According to r2SCAN with a full core hole, an O atom (neighbours Zn at 2.07 Å (which has 3 O), Zn at 2.11 Å (5 O), Zn at 2.11 Å (4 O), Zn at 2.14 Å (4 O), In at 2.24 Å (6 O); 2.58 Å from the defect) at an O vacancy (charge 0; the missing O was bonded to 4 Zn; nearest metals Zn at 1.7 Å, Zn at 1.7 Å, Zn at 1.8 Å, Zn at 2.4 Å and Zn at 3.2 Å) in a-In-Zn-O (cation ratio In:Zn = 1:5) (remark: such values missed their lab check; a learned potential made the glass) has a shift of the onset of the O K-edge absorption (relative to the same atom without the defect) of -0.31 eV and a shift of the centroid of the O K-edge absorption (relative to the same atom without the defect) of -0.23 eV. At the PBE0-D3(BJ)/SMD//B3LYP-D4 with no outer waters level, the aqueous conversion of [Hf(C6H5O)(OH)3(H2O)2] (distorted octahedral, singlet, ligand bound by 1 phenolic O) to [Hf(C6H5O)(OH)3(H2O)3] (pentagonal bipyramidal, singlet, ligand bound by 1 phenolic O) (balanced by liquid water; ligand, in any protonation state: phenolate) (remark: not checked against measurements) shows a standard Gibbs energy change at 25 °C of 31.4 kJ/mol. At the LAK on r2SCAN geometries level, an O atom (bonded to 2 Ga and 1 Zn at 1.82 to 1.90 Å) in amorphous In-Ga-Zn-O (In:Ga:Zn = 1:4:1) (melt-quench model no. 4, without defects) (remark: such values missed their lab check; a learned potential made the glass) shows a quadrupole coupling C_Q of ¹⁷O of 4.97 MHz. At the r2SCAN+rVV10//rev-vdW-DF2 level, CH<sub>2</sub>OH adsorbed on the Ir(111) surface with 1.9 preadsorbed EtCp ligands per nm² (surface cell area 1.61 nm²) (remark: the same calculation in rev-vdW-DF2 missed its lab check on clean surfaces; the clean surface's cell may differ in width) shows a change in adsorption energy from the clean surface (positive if weaker) of 0.24 eV.